formula  symmetry  case  functional  remark  result
monoclinic intermetallic Y4Ni4Ga  C2/m  -  hybrid DFT (HSE06)  doubtful: it includes the strain energy of another functional's geometry  ΔEf -0.49 eV/atom
rhombohedral Zr4NbCN4  R-3m  V_Zr× defect (next to 6 N), periodic cell with 30 atoms  DFT (r2SCAN)  -  average outward relaxation of the first-neighbor shell around the defect 0.113 angstrom; largest host-atom relaxation distance 0.228 angstrom